At the SevenNet-l3i5 (machine-learned potential) level, Ba3ZrHf2O9 [P4/mmm] shows a lowest optical phonon at the zone centre (negative if imaginary) of 64.11 cm⁻¹.